rev-vdW-DF2 predicts that LiBrO4 (space group Cmcm) has a ΔEf of -0.37 eV/atom. HSE06 with spin-orbit coupling gives La2BiH3 (space group C2/m) a calculated band gap of 0.62 eV. HSE06 predicts that BaAg2S2 (space group I4/mmm) has a net spin moment of 0.00 μB per atom. r2SCAN predicts that cubic PbHfO3 (space group Pm-3m) has a G-modulus of 94 GPa and an elastic modulus (E) of 240 GPa. r2SCAN predicts that Na3RhH4 (space group No. 63) has a ΔEf of -0.34 eV/atom. r²SCAN+U predicts that MnVF6 (space group No. 102) has a maximum magnetic moment on an individual atom of 4.22 μ_B, a saturation magnetization of 0.00 T and a magnetic energy difference ΔE = E_other − EFM (lowest-energy other order) of -2 meV per magnetic atom. r²SCANh predicts that Li2BeCl4 (space group No. 121) has a calculated minimum direct band gap of 7.75 eV, a density ρ of 1.80 g cm⁻³ and a ΔE vs. competing phases of 6 meV/atom. HSE06 predicts that SrSeS (space group No. 46) has a calculated minimum direct band gap of 2.80 eV. r²SCAN+rVV10 gives LiFe2Cl6 (space group Fdd2) a ΔEf of -1.39 eV/atom. LDA predicts that Li3PO2F4 (space group No. 40) (compare: mixture) has a calculated LDA band gap of 6.37 eV. r2SCAN predicts that VWRe2B4 (space group No. 25) has a G-modulus of 183 GPa and an elastic modulus (E) of 467 GPa. HSE06 gives quartz-type BPO4 (space group P3121) a calculated minimum direct band gap of 9.51 eV. r2SCAN predicts that ZnPS3 (space group I41) has a net spin moment of 0.00 μB per atom. PBE predicts that CrPt6Ge (space group No. 121) has a density ρ of 17.52 g cm⁻³, a ΔE vs. competing phases of 39 meV/atom, a cohesive energy Ec of 5.38 eV/atom and a Fermi-level density of states of 0.89 per eV per atom. r2SCAN gives Ba2CePaO6 (space group No. 12) a G-modulus of 47 GPa and an elastic modulus (E) of 125 GPa. r2SCAN predicts that Sr2NH (space group R-3m) has a density ρ of 3.99 g cm⁻³ and a cohesive energy Ec of 3.44 eV/atom.